tetragonal CoV2B2 (P4/mbm)
functional: r2SCAN
Co NQCC (absolute value): 19.9 MHz
highest nuclear quadrupole resonance frequency of cobalt: 4.26 MHz
main component V_zz of the EFG tensor at B: -0.14 ×10²¹ V/m²
η of the EFG at B: 0.96
B NQCC (absolute value): 0.135 MHz
highest nuclear quadrupole resonance frequency of boron: 0.077 MHz

monoclinic C12H15NO8S (P2_1)
functional: r²SCAN+rVV10
S NQCC (absolute value): 13.1 MHz
highest nuclear quadrupole resonance frequency of sulfur: 6.62 MHz

orthorhombic NiTi2N (Cmcm)
functional: r2SCAN
N NQCC (absolute value): 0.109 MHz
highest nuclear quadrupole resonance frequency of nitrogen: 0.084 MHz

monoclinic MgBr2·9H2O (C2/c)
functional: r²SCAN+rVV10
Br NQCC (absolute value): 35.2 MHz
highest nuclear quadrupole resonance frequency of bromine: 18.3 MHz

CaAl2 (P63/mmc)
functional: r2SCAN
Al NQCC (absolute value): 5.21 MHz
highest nuclear quadrupole resonance frequency of aluminum: 1.56 MHz

orthorhombic GaNH3F3 (Aem2)
functional: r²SCAN+rVV10
N NQCC (absolute value): 1.67 MHz
highest nuclear quadrupole resonance frequency of nitrogen: 1.27 MHz

C6H12BNO6 (C2221)
functional: r²SCAN+rVV10
N NQCC (absolute value): 0.079 MHz
highest nuclear quadrupole resonance frequency of nitrogen: 0.079 MHz

orthorhombic NbCoTe5 (Cmcm)
functional: r²SCAN+rVV10
Nb NQCC (absolute value): 13.2 MHz
highest nuclear quadrupole resonance frequency of niobium: 2.11 MHz

Ba2LaTaO6 (P21/c)
functional: r2SCAN
La NQCC (absolute value): 24.2 MHz
highest nuclear quadrupole resonance frequency of lanthanum: 4.94 MHz
main component V_zz of the EFG tensor at Ta: -1.97 ×10²¹ V/m²
η of the EFG at Ta: 0.81
Ta NQCC (absolute value): 151 MHz
highest nuclear quadrupole resonance frequency of tantalum: 30.1 MHz

orthorhombic Cu2Mg5La (Immm)
functional: r2SCAN
Cu NQCC (absolute value): 2.26 MHz
highest nuclear quadrupole resonance frequency of copper: 1.13 MHz

ScCr4Al8 (I4/mmm)
functional: r2SCAN
Cr NQCC (absolute value): 12.2 MHz
highest nuclear quadrupole resonance frequency of chromium: 6.12 MHz

monoclinic Ga2Pd4LaCa2 (C2/m)
functional: r2SCAN
La NQCC (absolute value): 65.9 MHz
highest nuclear quadrupole resonance frequency of lanthanum: 13.9 MHz
main component V_zz of the EFG tensor at Ga: 9.17 ×10²¹ V/m²
η of the EFG at Ga: 0.17
Ga NQCC (absolute value): 37.9 MHz
highest nuclear quadrupole resonance frequency of gallium: 19.0 MHz